Calculated properties

[MACE-MPA-0 (machine-learned potential)] rhombohedral SnSi3O8 [R3m]: energy of formation = -2.50 eV per atom
[r²SCAN+D3(BJ)] trigonal Ga8Se5S3 [P3m1] (remark: doubtful: it includes the strain energy of another functional's geometry): energy of formation = -0.73 eV per atom
[SevenNet-0 (machine-learned potential)] Ba2TiRuO6 [Amm2]: energy of formation = -2.46 eV per atom
[r²SCAN] NbZrMo2Si8 [Amm2]: energy of formation = -0.29 eV per atom
[rev-vdW-DF2] orthorhombic SnO (tin monoxide) [Cmc21]: energy of formation = -1.33 eV per atom [experiment: SnO (P4/nmm): formation enthalpy = -280.7 kJ/mol (298 K)]
[LAK] hexagonal CdPtLa2Ge2 [P-6m2] (remark: doubtful: it includes the strain energy of another functional's geometry): energy of formation = -0.85 eV per atom
[r²SCAN] hexagonal Pt2Ge [P63/mmc]: energy of formation = -0.21 eV per atom
[GGA-PBEsol] orthorhombic Ni5CoFeMn [Pmm2]: energy of formation = -0.06 eV per atom